First-principles data

crystal  symmetry  functional  incompressibility [GPa]
Ca2Au3Ga  R-3m  DFT-r2SCAN  83